DFT results

At the TASK on r2SCAN geometries level, β-Ga2O3 (C2/m) with Ti on 1.67% of the Ga sites (6.3×10²⁰ cm⁻³) (periodic array of neutral dopants, site beside 6 O, at the undoped r2SCAN lattice, no spin-orbit coupling) (remark: not checked against measurements) shows a theoretical mean energy of the majority-spin Ti d level in the gap (above the valence band edge) of 3.95 eV, a theoretical bottom of the majority-spin Ti d level in the gap (above the valence band edge) of 3.95 eV, a theoretical top of the majority-spin Ti d level in the gap (above the valence band edge) of 3.95 eV, a filling of the majority-spin Ti d level in the gap of 98 % and a share on Ti of the majority-spin Ti d level in the gap of 89 %.